Computed values

When a vacancy of Al next to interstitial H in α-Al2O3 (R-3c) (charge 0, spin 1, about C1 symmetry) is calculated with HSE (remark: the ground state is unsure), the total aluminum spin population is -0.03 electrons, the total hydrogen spin population is 0.00 electrons and the total oxygen spin population is 2.03 electrons.